Simulation summary

Q: What does transition-state theory on rev-vdW-DF2//r2SCAN+rVV10 give for the reaction O-Mo(NMe2)3* → O-MoH(NMe2)2* + MeN=CH2 (β-hydride elimination; following O-H* + Mo(NMe2)4 → O-Mo(NMe2)3* + HNMe2; the grafted Mo is bonded to one O of the surface) on silanol-terminated SiO2(101) in the α-cristobalite structure, α_OH = 4.9 OH/nm² (single silanols only) (lateral cell area of 1.63 nm²) (remark: not checked against measurements; the products lie above the transition state)?
A: The base-10 logarithm of the barrier-crossing rate constant in s⁻¹ at 100 °C is 3.7, the base-10 logarithm of the barrier-crossing rate constant in s⁻¹ at 200 °C is 5.5, the base-10 logarithm of the barrier-crossing rate constant in s⁻¹ at 300 °C is 6.8 and the base-10 logarithm of the barrier-crossing rate constant in s⁻¹ at 400 °C is 7.6.

Q: What does transition-state theory on r2SCAN+rVV10 give for the reaction Cl* + H* → HCl(g) (recombinative desorption) at the two atoms of one dimer (Ge-Cl and Ge-H) on Si(001) 2×1 surface without co-adsorbates (lateral cell area of 2.36 nm²) (remark: this method missed its lab check on barriers; the products lie above the transition state)?
A: The base-10 logarithm of the barrier-crossing rate constant in s⁻¹ at 400 °C is 1.1, the base-10 logarithm of the barrier-crossing rate constant in s⁻¹ at 600 °C is 3.9, the base-10 logarithm of the barrier-crossing rate constant in s⁻¹ at 800 °C is 5.6 and the base-10 logarithm of the barrier-crossing rate constant in s⁻¹ at 1000 °C is 6.8.

Task: estimate the transition-state theory on r2SCAN+rVV10 result for the reaction C2H2(g) → C2H2* (addition to dangling bonds; one C atom bonds to each site) at the two atoms of one dimer (bare Si and bare Si) on bare silicon (001) wafer surface, 2×1 reconstructed (lateral cell area of 2.36 nm²) (remark: this method missed its lab check on barriers; a barrierless path may exist).
Answer: log₁₀ of the first-order rate constant for reaction from the adsorbed state, in s⁻¹, at 400 °C 11.9, log₁₀ of the first-order rate constant for reaction from the adsorbed state, in s⁻¹, at 600 °C 12.0, log₁₀ of the first-order rate constant for reaction from the adsorbed state, in s⁻¹, at 800 °C 12.0 and log₁₀ of the first-order rate constant for reaction from the adsorbed state, in s⁻¹, at 1000 °C 12.1

Q: What does transition-state theory on rev-vdW-DF2//r2SCAN+rVV10 give for the etch step *MoO + *O → MoO2(g) (the Mo is an adatom, and takes O from the terrace) on Mo(110) with a terrace O density of 3.6 per nm² (A = 1.12 nm² per surface cell) (remark: not checked against measurements; the products lie above the transition state)?
A: The log10 of the first-order rate constant k (s⁻¹) for crossing the barrier at 25 °C is 7.7, the log10 of the first-order rate constant k (s⁻¹) for crossing the barrier at 250 °C is 10.0 and the log10 of the first-order rate constant k (s⁻¹) for crossing the barrier at 600 °C is 11.3.

Task: estimate the transition-state theory on HSE06-D3(BJ)//r2SCAN+rVV10 result for the reaction SiH3* + H* → SiH2* + H2(g) (elimination from an adsorbed fragment; the group's H leaves with the other site's H, and its Si atom bonds to that site) at two neighbouring atoms of a step's edge (C-SiH3 and C-H) on stepped (0001) surface of 4H-SiC (bilayer step height), all other surface sites capped by H (lateral cell area of 2.62 nm²) (remark: not checked against measurements).
Answer: log10 k (s⁻¹) for barrier crossing from the initial state of the path, 1100 °C 1.2, log10 k (s⁻¹) for barrier crossing from the initial state of the path, 1350 °C 3.2 and log10 k (s⁻¹) for barrier crossing from the initial state of the path, 1600 °C 4.6

Task: estimate the transition-state theory on r2SCAN+rVV10 result for the reaction MoCl5 → MoCl4* + Cl* (dissociative adsorption) on bare monoclinic HfO2(-111) (lateral cell area of 1.31 nm²) (remark: this method missed its lab check on barriers).
Answer: log₁₀ of the first-order rate constant for reaction from the adsorbed state, in s⁻¹, at 100 °C 8.3, log₁₀ of the first-order rate constant for reaction from the adsorbed state, in s⁻¹, at 200 °C 9.2, log₁₀ of the first-order rate constant for reaction from the adsorbed state, in s⁻¹, at 300 °C 9.7 and log₁₀ of the first-order rate constant for reaction from the adsorbed state, in s⁻¹, at 400 °C 10.1

Task: estimate the transition-state theory on r2SCAN+rVV10 result for the reaction N-H* + N-Hf(NEtMe)3* → (N)2Hf(NEtMe)2* + HNEtMe (later ligand exchange; following N-H* + Hf(NEtMe)4 → N-Hf(NEtMe)3* + HNEtMe; the grafted Hf is bonded to one NH and one NH2 of the surface) on beta-Si3N4 (0001) surface, 6.0 NH2/nm² + 6.0 NH/nm² (lateral cell area of 1.50 nm²) (remark: this method missed its lab check on barriers).
Answer: base-10 logarithm of the barrier-crossing rate constant in s⁻¹ at 100 °C 5.8, base-10 logarithm of the barrier-crossing rate constant in s⁻¹ at 200 °C 7.3, base-10 logarithm of the barrier-crossing rate constant in s⁻¹ at 300 °C 8.3 and base-10 logarithm of the barrier-crossing rate constant in s⁻¹ at 400 °C 9.0

Q: What does transition-state theory on RPBE//r2SCAN+rVV10 give for the reaction H* + H* → H2(g) (recombinative desorption) at the two atoms of one dimer (Ge-H and Ge-H) on Cl-terminated Ge(001)-(2×1) except at the reaction site (lateral cell area of 2.56 nm²) (remark: r2SCAN+rVV10 missed its lab check on barriers)?
A: The base-10 logarithm of the barrier-crossing rate constant in s⁻¹ at 300 °C is -2.4, the base-10 logarithm of the barrier-crossing rate constant in s⁻¹ at 400 °C is 0.0 and the base-10 logarithm of the barrier-crossing rate constant in s⁻¹ at 500 °C is 1.8.

Task: estimate the transition-state theory on RPBE//r2SCAN+rVV10 result for the reaction O-Zr(C5H5)(NMe2)2* + H2O → O-Zr(C5H5)(NMe2)(OH)* + HNMe2 (co-reactant's ligand exchange; following O-H* + ZrCp(NMe2)3 → O-Zr(C5H5)(NMe2)2* + HNMe2; the grafted Zr is bonded to two O of the surface) on hydroxylated ZrO2 (monoclinic) (-111), 4.5 bridging OH/nm^2 (lateral cell area of 1.33 nm²) (remark: r2SCAN+rVV10 missed its lab check on barriers; a higher saddle may lie on the way; the barrier may be largely the molecule's release from another site).
Answer: log₁₀ of the first-order rate constant for reaction from the adsorbed state, in s⁻¹, at 400 °C 1.1

Task: estimate the transition-state theory on rev-vdW-DF2//r2SCAN+rVV10 result for the etch step *AlCl + *Cl → AlCl2(g) (the Al is an adatom, and takes Cl from the terrace) on NiAl(110) with 1.1 Cl per nm² on its terrace (0.92 nm² cell) (remark: not checked against measurements; a higher saddle may lie on the way; the products lie above the transition state).
Answer: log10 of the first-order rate constant k (s⁻¹) for crossing the barrier at 25 °C 11.7, log10 of the first-order rate constant k (s⁻¹) for crossing the barrier at 250 °C 12.1 and log10 of the first-order rate constant k (s⁻¹) for crossing the barrier at 600 °C 12.3

Q: What does transition-state theory on ωB97M-V//r2SCAN+rVV10 give for the reaction NH3(g) → NH2* + H* (dissociative adsorption; NH2 goes to the Ga atom and H to the N atom) at two bonded surface atoms (bare Ga and bare N) on adsorbate-free Al0.5Ga0.5N(10-10) (lateral cell area of 1.27 nm²) (remark: r2SCAN+rVV10 missed its lab check on barriers; one random arrangement of the alloy; the adsorbed state is at another site)?
A: The log₁₀ of the first-order rate constant for reaction from the adsorbed state, in s⁻¹, at 700 °C is 7.6, the log₁₀ of the first-order rate constant for reaction from the adsorbed state, in s⁻¹, at 900 °C is 8.6 and the log₁₀ of the first-order rate constant for reaction from the adsorbed state, in s⁻¹, at 1100 °C is 9.3.

Q: What does transition-state theory on RPBE//r2SCAN+rVV10 give for the etch step *WO + *F → WOF(g) (the W is an adatom, and takes F from the terrace) on W(110) with a terrace F density of 3.5 per nm² (A = 1.13 nm² per surface cell) (remark: not checked against measurements; a higher saddle may lie on the way; the products lie above the transition state; the saddle may be that of another motion)?
A: The log10 of the first-order rate constant k (s⁻¹) for crossing the barrier at 25 °C is 8.4, the log10 of the first-order rate constant k (s⁻¹) for crossing the barrier at 250 °C is 10.3 and the log10 of the first-order rate constant k (s⁻¹) for crossing the barrier at 600 °C is 11.3.

Task: estimate the transition-state theory on r2SCAN+rVV10 result for the reaction Ga(CH3)2* → GaCH3* + CH3* (decomposition of an adsorbed fragment; the group's CH3 moves to a surface Ga atom that is three or more bonds from its site, and its Ga atom bonds to a surface N atom that is two bonds from its site) at two bonded surface atoms (Ga-H and N-Ga(CH3)2) on otherwise clean GaN(10-10) surface (lateral cell area of 1.32 nm²) (remark: this method missed its lab check on barriers).
Answer: base-10 logarithm of the barrier-crossing rate constant in s⁻¹ at 700 °C 11.3, base-10 logarithm of the barrier-crossing rate constant in s⁻¹ at 900 °C 11.4 and base-10 logarithm of the barrier-crossing rate constant in s⁻¹ at 1100 °C 11.5